Simulation summary

formula  system  theory  remark  Al 2p3/2 CLS relative to the substrate component [eV]  initial-state contribution to the Al 2p3/2 core-level shift relative to the substrate peak [eV]
hydroxylated α-Al2O3(0001), with 15.3 bridging OH per nm²  Al atom (in AlHO; bonded to O, and to 3 O of the surface) of the adsorbed product of the step (O)2AlMe* + H2O → (O)2Al(OH)* + CH4 (earlier: AlMe3 monomer binds at O-H and loses Me as CH4, then the grafted group loses Me as CH4 to another O-H), coverage 0.73 per nm²  r2SCAN ΔSCF on r2SCAN+rVV10 geometries  its lab check passed, but had no case like this; the product may have lower forms  0.10  -0.46